{"formula": "RhSi", "sg": "Pnma", "case": "I trapped at a vacancy of Rh, I next to 5 Rh and 5 Si, one Si atom moved from its own site to a site of Rh, including the vacancy's formation, I taken from I2 gas, removed Rh referred to the pure element", "xc": "PBEsol on rescaled r2SCAN geometries", "remark": "not checked against measurements", "solution energy E_sol excluding zero-point energy [eV]": 5.74, "ΔE_sol (with r2SCAN ZPE correction) [eV]": 5.76}
{"formula": "non-crystalline In-Zn oxide of metal composition In:Zn = 1:1", "case": "O atom (of a hydroxyl; neighbours Zn at 2.07 Å (which has 4 O), Zn at 2.07 Å (4 O), Zn at 2.07 Å (4 O); H at 0.987 Å; 0.99 Å from the defect) at interstitial H (charge +1; as a hydroxyl; nearest metals Zn at 2.3 Å, Zn at 2.3 Å, Zn at 2.6 Å, Zn at 2.9 Å and In at 3.0 Å)", "xc": "r2SCAN", "remark": "not checked against measurements; a learned potential made the glass; without the cell's charged background, about 0.2 eV higher per unit of positive charge; with the core hole its sign may differ", "O 1s binding energy shift without final-state effects, relative to the O average in the defect-free film [eV]": 0.73, "initial-state O 1s core-level binding energy shift relative to the same atom in the defect-free structure [eV]": 0.92}
{"formula": "β-Ga2O3", "sg": "C2/m", "case": "Ti on Ga's site next to interstitial H, charge +1, spin 1/2, on the Ga site with 6 O at a mean 2.00 Å, about C1 symmetry, nucleus: Ti with 6 O at 1.95 to 2.21 Å, part of the defect and with the most spin", "xc": "PBEsol on HSE06 geometries", "remark": "not checked against measurements", "nuclear quadrupole coupling constant CQ of ⁴⁷Ti [MHz]": -26.4}
{"formula": "V_O with 2 added F near the a-HfO2/a-SiO2 interface", "case": "1.5 Å into the amorphous SiO2 from interface 1", "xc": "HSE06", "remark": "one site in one model; not checked against measurements", "Eb relative to 2 free F atoms (positive if bound), at fixed charge q = 0 [eV]": 11.00, "−ΔE for the capture of 2 free F atoms, EF at the VBM of a-HfO2 [eV]": 4.15, "binding energy of 2 F relative to free atoms (positive = bound), with the Fermi level at midgap of amorphous HfO2 [eV]": 9.70, "passivation energy gain relative to 2 free F atoms (positive = bound), for the Fermi level at EC in a-HfO2 [eV]": 11.00}
{"formula": "4H-SiC", "sg": "P63mc", "case": "B on Si's site next to Cl on C's site, in its lowest form at each charge", "xc": "HSE06", "remark": "not checked against measurements", "(+2/+1) defect level above the top of the valence band [eV]": 2.18, "pressure dependence of the (+2/+1) level above EV, d(ET − EV)/dP [meV/GPa]": 5, "d[EC − ε(+2/+1)]/dP [meV/GPa]": -3}
{"formula": "non-crystalline In-Ga oxide of metal composition In:Ga = 2:1", "case": "O atom (bonded to 2 In and 1 Ga; 2.99 Å from the defect) at an O vacancy holding one H (charge +1; as H on metal; the missing O was bonded to 2 In and 2 Ga; nearest metals Ga at 2.0 Å, In at 2.0 Å, In at 2.2 Å, Ga at 2.5 Å and Ga at 3.7 Å)", "xc": "HSE06 on r2SCAN geometries", "remark": "such values missed their lab check; a learned potential made the glass", "¹⁷O NMR quadrupolar coupling parameter C_Q [MHz]": 5.68}
{"formula": "HfZrO4", "sg": "Pc", "case": "Al-on-Hf substitution next to a Ga-on-Hf substitution (Al_{Hf}–Ga_{Hf}), polar orthorhombic phase, Hf and Zr in alternate (001) planes, charge -1, spin 1/2, about C1 symmetry, nucleus: O with 1 Ga at 1.90 Å, 1 Zr at 2.16 Å and 1 Hf at 2.22 Å, 2.91 Å from the atom with the most spin", "xc": "r2SCAN on HSE06 geometries", "remark": "this charge is never the stable one", "¹⁷O quadrupole coupling constant [MHz]": -3.86, "Voronoi atomic spin population ρ [electrons]": 0.029}
{"formula": "amorphous InGaZnO4", "case": "reaction Zn-O + H2 → Zn-H + H-O of one molecule with one Zn-O bond, at one 2.05 Å bond picked for a low transition state, with the attacked Zn bonded to 4 O, and the leaving O to 2 Ga and 2 Zn at angles of 99°, 113° and 126° to the bond", "xc": "rev-vdW-DF2 on r2SCAN+rVV10 geometries", "remark": "barely checked against measurements; a learned potential made the glass; other bonds change too; probably about 0.2 eV too low, to judge by coupled cluster on molecules; the search is unsure in glasses with a metal; reducing the cations instead may be far more favourable", "transition-state energy relative to the gas-phase molecule and pristine glass [eV]": 0.79, "E_act with respect to the molecule's most favorable state next to the bond [eV]": 0.81}
{"formula": "aqueous conversion of [Zr(C2O4)2(OH)(H2O)3]⁻ (square antiprismatic, singlet, ligand bound by 4 carboxyl O) to [Zr(C2O4)2(OH)(H2O)2]⁻ (pentagonal bipyramidal, singlet, ligand bound by 4 carboxyl O)", "case": "balanced by liquid water; ligand, in any protonation state: oxalate", "xc": "ωB97M-V/SMD//B3LYP-D4 with 12 explicit outer waters and a learned potential's vibrations", "remark": "not checked against measurements; unsure by about 10 kJ/mol", "change in standard Gibbs free energy at 25 °C [kJ/mol]": 15.0}
{"formula": "trigonal Te", "case": "interstitial Au atom (Au_{i}), with the pure elements as reservoirs", "xc": "r2SCAN+rVV10 with HSE06 band edges", "remark": "an unsure finite-size correction; a lower state may be missing; not checked against measurements", "defect formation energy at mid-gap [eV]": 1.05, "stable charge state q at midgap EF [e]": 1}
{"formula": "reaction Ru(CH2CHCHCH2)(PhEt)* → Ru(PhEt)* + CH2CHCHCH2* on Ru(0001) precovered with 7.5 CO per nm²", "case": "1.59 nm² cell, PhEt: ethylbenzene", "xc": "optB88-vdW//rev-vdW-DF2", "remark": "the same calculation in rev-vdW-DF2 missed its lab check on clean surfaces' barriers; a lower path may have been missed; only an estimate, as no saddle converged", "transition-state energy relative to the gas-phase reactant [eV]": -0.42}
{"formula": "h-BN", "sg": "P63/mmc", "case": "Be-on-B substitution next to a vacant N site (Be_{B}–Va_{N}), at the measured lattice, charge -1, spin 1/2, about C2v symmetry, nucleus: B with 3 N at 1.40 to 1.46 Å, 2.59 Å from the atom with the most spin, mean of 2 alike", "xc": "HSE06", "CQ(¹¹B) [MHz]": 3.66, "asymmetry parameter of the electric-field-gradient (EFG) tensor": 0.24, "Voronoi atomic spin population ρ [electrons]": 0.020, "net s-electron spin within the atom's projector augmented-wave sphere [electrons]": 0.001, "PAW-sphere p spin population of the atom [electrons]": 0.012}
{"formula": "V_O with 2 added F near the a-Hf0.5Zr0.5O2/a-SiO2 interface", "case": "1.2 Å into the amorphous Hf0.5Zr0.5O2 from interface 1", "xc": "HSE06", "remark": "one site in one model; includes a wider rearrangement of the stack; not checked against measurements", "Eb relative to 2 free F atoms (positive if bound), at fixed charge q = 0 [eV]": 11.97, "passivation energy gain relative to 2 free F atoms (positive = bound), for the Fermi level at EC in a-Hf0.5Zr0.5O2 [eV]": 11.97}
{"formula": "rock-salt ZnO with 4.17% Ti substitution and 4.17% compensating cation vacancies (both per cation site)", "case": "stress-free, one quasi-random Zn44Ti2O48 cell", "xc": "r2SCAN+rVV10", "effective coordination number of Ti": 5.0, "average bond length of Ti [Å]": 1.942, "effective coordination number of Zn": 5.9, "average bond length of Zn [Å]": 2.121, "effective coordination number of O": 5.6, "average bond length of O [Å]": 2.110}
{"formula": "reaction Ti(N(CH3)2)3(Cp)* → Ti(N(CH3)2)3* + (Cp)* on Si-terminated C54-TiSi2(111) precovered with 8.8 Cl per nm²", "case": "1.82 nm² cell", "xc": "r2SCAN+rVV10//rev-vdW-DF2", "remark": "the same calculation in rev-vdW-DF2 missed its lab check on clean surfaces' barriers; the surface itself rearranges; the layer rearranges into a lower form than its reference; an adsorbed state may be short-lived; counts from the reactant's rearranged layer; may include a further rebuilding of the surface; a lower path may have been missed", "activation energy (Ea) relative to the adsorbed reactant state [eV]": 1.73}
{"formula": "GaN", "case": "Pb-on-Ga substitution (Pb_{Ga}), charge 0, spin 1/2, about C3v symmetry, nucleus: Ga with 4 N at 1.92 to 1.96 Å, 3.96 Å from the atom with the most spin, mean of 6 alike", "xc": "HSE06", "remark": "the sign means little, as η is near 1", "e²qQ/h for ⁶⁹Ga [MHz]": -5.94, "asymmetry parameter of the electric-field-gradient (EFG) tensor": 0.93}
{"formula": "aqueous Si-O scission with H3PO4 as the etching species (SiH(GeH3)2-OH cluster for SiGe)", "case": "3 further explicit waters, etchant at 1 mol/L, direct path with no adduct", "xc": "ωB97M-V/SMD//B3LYP-D4", "remark": "this method missed its lab check; the change with temperature is unreliable", "largest free energy barrier at 80 °C measured from the reactants or any preceding minimum [kJ/mol]": 67.4, "per-bond log10 TST rate (rate in s⁻¹) for 1 M etchant at T = 80 °C": 2.9, "largest free energy barrier at 160 °C measured from the reactants or any preceding minimum [kJ/mol]": 82.9, "per-bond log10 TST rate (rate in s⁻¹) for 1 M etchant at T = 160 °C": 3.0}
{"formula": "H-terminated Si(100)-(2×1) (one H per dimer atom)", "case": "band of the antisymmetric C-H stretch of CH3 bonded to C (the higher in wavenumber of 2 such; 4 modes per cell) at the reacting site after the step Si-H* + Ir(acac)3 → Si-Ir(acac)2* + Hacac, 1.2 nm² cell", "xc": "PBEsol", "remark": "not checked against measurements; the product may have lower forms", "out-of-plane IR intensity per cell [km/mol]": 1.5}
{"formula": "the gas-phase protolysis SnCl4 + HN(CH3)2 → Sn(N(CH3)2)Cl3 + HCl", "xc": "transition-state theory with Eckart tunneling on ωB97M-V//ωB97X-D3(BJ)", "remark": "this method missed its lab check on rates", "log10 of the reaction efficiency k/k_coll at 100 °C in the high-pressure limit": -10.3, "log10 of the reaction efficiency k/k_coll at 200 °C in the high-pressure limit": -9.2, "log10 of the reaction efficiency k/k_coll at 300 °C in the high-pressure limit": -8.5, "log10 of the reaction efficiency k/k_coll at 400 °C in the high-pressure limit": -8.0}
{"formula": "γ-InSe in space group R3m with Ge on 3.12% of its In sites, N(Ge) = 5.3×10²⁰ cm⁻³", "case": "bulk layered crystal, periodic array of neutral dopants, site beside 3 Se and 1 In (in its layer's upper half, along z), at the undoped r2SCAN+rVV10 lattice, site symmetry 3m, no spin-orbit coupling", "xc": "TASK on r2SCAN+rVV10 geometries", "remark": "not checked against measurements; another form is close in energy, and other methods may prefer it", "total moment μ_tot per dopant [μ_B]": 1, "Ge local moment [μ_B]": 0.17, "spin magnetic moment on the atoms coordinating Ge [μ_B]": 0.32}
{"formula": "single C adatom on one-layer MoSe2", "xc": "rev-vdW-DF2", "remark": "the same calculation in r2SCAN+rVV10 missed its lab check on barriers; the adatom is metastable, as it's lower once it enters or rearranges the surface; it may sink or react before it hops", "adatom migration barrier for hopping in the most favourable direction [eV]": 2.127}
{"formula": "surface reaction Rh(CH3)(CO)2(ads) + H(ads) → Rh(CO)2(ads) + CH4(ads) on Rh(100)", "xc": "r2SCAN+rVV10//rev-vdW-DF2", "remark": "the same calculation in rev-vdW-DF2 missed its lab check; the saddle is only one stage's, and another may be higher; DFT didn't follow the whole path", "activation energy relative to the separately adsorbed reactants [eV]": 0.63}
{"formula": "hexagonal La2O3", "sg": "P-3m1", "case": "F-on-O substitution next to a vacant O site (F_{O}–Va_{O}), charge -2, spin 3/2, on the O site with 6 La at a mean 2.73 Å and the O site with 4 La at a mean 2.39 Å, about Cs symmetry", "xc": "PBEsol on HSE06 geometries", "remark": "the ground state is unsure", "net spin magnetization summed over all F sites [electrons]": 0.06, "net spin magnetization summed over all La sites [electrons]": 1.97, "net spin magnetization summed over all O sites [electrons]": 0.96}
{"formula": "SiHMe3 adsorbed on fluorinated bixbyite Y2O3(111), with 3.1 bridging F per nm²", "case": "coverage 0.52 per nm², intact", "xc": "rev-vdW-DF2//r2SCAN+rVV10", "remark": "not checked against measurements", "adsorption energy (negative if bound) [eV]": -0.75}
{"formula": "amorphous In-Ga-Zn oxide (In:Ga:Zn = 3:1:2)", "case": "In atom (neighbours O at 2.08, 2.08, 2.09, 2.21 and 2.25 Å; nearest metal In at 3.18 Å; 4.88 Å from the defect) at an O vacancy with one H 2.2 Å away (charge 0; as H on metal; the missing O was bonded to 2 In and 1 Ga; the metals nearest to the vacant site are Ga at 1.7 Å, In at 2.0 Å, In at 2.4 Å, Ga at 3.4 Å and Zn at 3.5 Å)", "xc": "HSE06 on r2SCAN geometries", "remark": "a learned potential made the glass; this form is never the stable one in HSE06", "s-channel spin population in the atom's projector augmented-wave sphere [electrons]": 0.005, "atomic p spin population (PAW sphere) [electrons]": 0.004, "d spin density integrated over the atom's PAW sphere [electrons]": 0.001}
{"formula": "O-deficient orthorhombic Pca2_1 ZrO2 with uncompensated vacancies on 3.12% of the O sites", "case": "(111) film at 0% biaxial strain, Zr32O62 cell, uniform polarization reversal with the polar and spacer layers swapping roles", "xc": "r2SCAN+rVV10", "remark": "not checked against measurements", "activation barrier for ferroelectric switching [meV per formula unit]": 44.2, "energy offset of the reversed-polarization state from the starting state, without dopant migration [meV per formula unit]": 14.1, "switched charge density along c divided by two (Ps) [μC cm⁻²]": 55.1, "OOP spontaneous polarization [μC cm⁻²]": 32.2}
{"formula": "an O vacancy near the interface of HfO2 on Ga-terminated GaAs(001)", "case": "3.5 Å into the amorphous HfO2 from interface 2, the lower cation-terminated (001) face of GaAs against HfO2, at a site bonded to 2 Hf", "xc": "TASK", "remark": "one site in one model; one charge is only metastable; includes a wider rearrangement of the stack; the defect moves or rebonds away from this site; a lower structure may be missing; the same calculation in HSE06 missed its lab check", "ε(+2/+1) − E_VBM, GaAs [eV]": 2.72}
{"formula": "Co-for-Si substitution at the commensurate tetragonal MoSi2(110)/β-Si3N4(0001) interface", "case": "one solute atom per 0.53 nm², matched at 3:1 surface cells, rotated by 29.9°, Si3N4 strained by 3.1% and 2.8%", "xc": "RPBE", "remark": "the same calculation in r2SCAN missed its lab check; an idealized interface, with no sites tried inside the Si3N4; the fracture surfaces are metastable; includes a transfer of charge that parted faces wouldn't have", "Rice-Wang change in work of separation per solute atom, solute on the Si3N4 fracture surface (negative if embrittling) [eV]": 1.17}
{"formula": "AlN", "case": "Ga-on-Al substitution next to a vacant N site (Ga_{Al}–Va_{N}), net spin 0 μB at charge -1 and 1 μB at charge -2, in a metastable form at charge -1", "xc": "DD-r2SCAN", "(-1/-2) defect level above the top of the valence band [eV]": 5.63, "(-1/-2) defect level below the bottom of the conduction band [eV]": 1.02}
{"formula": "interstitial H in amorphous In-Ga-Zn-O with an In:Ga:Zn atomic ratio of 2:1:1", "case": "171-atom sample no. 6", "xc": "r2SCAN + transition-state theory", "remark": "a learned potential made the glass; not checked against measurements", "proton-to-deuteron diffusion coefficient ratio at 100 °C": 2.4, "proton-to-deuteron diffusion coefficient ratio at 200 °C": 2.0, "proton-to-deuteron diffusion coefficient ratio at 300 °C": 1.8}
{"formula": "H(ads) on NiSi2(111) (Si termination, Cl precoverage 9.5 nm⁻²)", "case": "1.15 nm² cell", "xc": "rev-vdW-DF2", "remark": "the surface itself rearranges", "shortest adsorbate-to-substrate H–Si bond distance [Å]": 1.60, "shortest adsorbate-to-substrate H–Ni bond distance [Å]": 1.67}
{"formula": "an N vacancy with added Cl near the interface of Al2SiO5 on GaN(0001)", "case": "1.5 Å into the GaN from interface 1, the Ga face, (0001), of GaN against Al2SiO5", "xc": "r2SCAN", "remark": "one site in one model; the defect moves or rebonds away from this site; includes a wider rearrangement of the stack; not checked against measurements", "passivation reaction energy relative to Cl2 molecules, with the Fermi level at GaN midgap (negative if exothermic) [eV]": 0.06, "passivation energy using HCl, liberating 1/2 H2, negative when exothermic, with EF at gap centre of GaN [eV]": 1.03}